DFT results

Crystal, System, Theory, Remark, "Clamped-film piezoelectric coefficient d33,f along the film normal [pm/V]"
polar orthorhombic (Pca21) ZrO2 with Zn on 3.12% of the cation sites and compensating vacancies on 1.56% of the O sites, "(111) film at +2% biaxial strain, one quasi-random Zr31ZnO63 cell, single domain, axis 1 the long one and 3 along the polarization as counted from fluorite", DFT (PBEsol), not checked against measurements, 1.16
polar orthorhombic (Pca21) ZrO2 with Sc on 6.25% of the cation sites and compensating vacancies on 1.56% of the O sites, "film orientation (111), biaxial strain -3%, alloy model: one Zr30Sc2O63 SQS, domain state: single, tensor axes: 1 = long axis, 3 = P direction from the fluorite reference", DFT (PBEsol), not checked against measurements, -4.24
Gd-doped wurtzite GaN with Gd on 33.3% of cation sites, "(0001)-oriented film at 0% biaxial strain, single Ga32Gd16N48 special quasirandom structure, monodomain", DFT (PBEsol), the same calculation in r2SCAN+rVV10 missed its lab check, 7.72
polar orthorhombic (Pca21) Hf0.5Zr0.5O2 with Sr on 3.12% of the cation sites and compensating vacancies on 1.56% of the O sites, "film orientation (111), biaxial strain -3%, alloy model: one Zr16Hf15SrO63 SQS, domain state: single, tensor axes: 1 = long axis, 3 = P direction from the fluorite reference", DFT-LDA, not checked against measurements, -5.37